First-principles data

Crystal & Space group & System & Theory & Average DOS within approximately ±0.2 eV of the Fermi level [states/eV per atom] \\
\hline
α-nickel(II) sulfide & P6_3/mmc & (10-10) surface, film thickness 8.8 Å & LDA & 0.702 \\
TaWN2 & P3m1 & (11-20) surface, 9.1 Å film & LDA & 0.429 \\